With LDA on r2SCAN+rVV10 geometries, we obtain for C_N at the 180° (101̄0) domain wall in wurtzite AlN (IDB* in the zigzag orientation, +4% equibiaxial strain transverse to the polarization, -1 charge state, 94 Å² of boundary per defect) (remark: not checked against measurements; uncorrected for its images' field, which can attract the wall) an E_bind (defect–wall, positive when attractive) of 0.058 eV and an absolute difference in defect energy between the two domains of 0.000 eV.
With rev-vdW-DF2, we obtain for the band of the symmetric Si-H stretch of SiH2 bonded to I and O (one mode per cell) at the reacting site after the step O-H* + SiH2I2 → O-SiH2I* + HI on Q³ α-cristobalite SiO₂(101) surface (4.9 SiOH nm⁻²) (supercell cross-section 1.6 nm²) (remark: such values missed their lab check in r2SCAN+rVV10; the product may have lower forms) a harm. freq. of 2191 1/cm.
Calculations on HfCl₄ on Ge(111) whose top Ge atoms each carry one H (molecular adsorbate, areal density 0.80 nm⁻²) with r2SCAN+rVV10 yield a shortest interfacial Hf-H bond, adsorbate Hf to substrate H of 2.35 Å and a largest Hf-Cl bond length change, adsorbed minus free molecule of 0.018 Å.
Calculations on NH3 adsorbed on fluorinated MgO(111), with 13.1 bridging F per nm² (molecular adsorbate, areal density 1.09 nm⁻²) with r2SCAN+rVV10 yield a surface deformation energy of 0.10 eV, an adsorbate distortion energy of 0.00 eV, an interaction energy of the deformed adsorbate and surface of -0.25 eV, an E_ads,nl (nonlocal dispersion part of the adsorption energy) of -0.09 eV, a ΔZPVE upon adsorption of 0.05 eV and a maximum adsorbate vibrational wavenumber (harmonic approximation) of 3587 1/cm.